HISS run on V_N + F near the SiO₂/GaN(11̄00) interface, 0.5 angstroms inside the GaN from interface 1 (remark: one site in one model; the same calculation in HSE06 missed its lab check) finished: (+2/0) charge transition level above the VBM of GaN = 2.13 eV
r2SCAN run on near-interface N vacancy complexed with 2 H atoms at Al₂O₃/GaN(0001), in the GaN, 0.9 Å away from interface 2 with Al₂O₃, nitrogen face (0001̄) (remark: one site in one model; the same calculation in HSE06 missed its lab check) finished: (+3/+1) charge transition level above the VBM of GaN = 1.66 eV
r2SCAN run on near-interface Si dangling bond (three N neighbours) with an extra S, Si₃N₄ on polar-face GaN, interface 2, GaN (0001̄) (N face)/amorphous Si₃N₄, d = 1.0 Å into the Si₃N₄ (remark: one site in one model; a metastable level in HSE06; a lower structure may be missing; the passivant also bonds to other atoms; its rebonding leaves an atom further out short of a bond; involves a charge at which the stack's own anions bond to each other; the same calculation in HSE06 missed its lab check) finished: (+1/0) charge transition level above the VBM of GaN = 1.65 eV
HISS run on near-interface Ga vacancy in a pseudomorphic Al₀.₅Ga₀.₅N/GaN(0001) heterostructure, depth 1.0 Å in GaN, interface 1 = Ga-polar (0001) GaN meeting Al₀.₅Ga₀.₅N, 4 N nearest neighbours (remark: one site in one model; the defect moves or rebonds away from this site; includes a wider rearrangement of the stack; the same calculation in HSE06 missed its lab check) finished: (+3/0) charge transition level above the VBM of GaN = 0.98 eV
HSE06 run on Ga vacancy-2H complex in the near-interface region of Al₂SiO₅ on GaN(0001), in the GaN, 3.5 Å away from interface 1 with Al₂SiO₅, gallium face (0001) (remark: one site in one model; includes a wider rearrangement of the stack; an unsure charge correction; this method missed its lab check) finished: (+5/+4) charge transition level above the VBM of GaN = 0.18 eV, (+4/+3) charge transition level above the VBM of GaN = 0.77 eV, (+3/0) charge transition level above the VBM of GaN = 1.31 eV, (+3/-1) charge transition level above the VBM of GaN = 1.31 eV
HSE06 run on missing N atom near the interface of a HfO₂ film on GaN(0001), interface 2: N-polar GaN(0001̄) against HfO₂, site 0.9 Å into GaN with 3 Ga and 1 Hf neighbours (remark: one site in one model; a metastable level; the defect moves or rebonds away from this site; includes a wider rearrangement of the stack; this method missed its lab check) finished: (+3/+2) charge transition level above the VBM of GaN = 3.08 eV, (+3/+2) charge transition level below the CBM of GaN = 0.13 eV, (+3/+2) charge transition level above the a-HfO₂ VBM = 3.76 eV, E_CBM(a-HfO₂) − ε(+3/+2) = 1.80 eV, (+2/+1) charge transition level above the VBM of GaN = 2.98 eV, (+2/+1) charge transition level below the CBM of GaN = 0.23 eV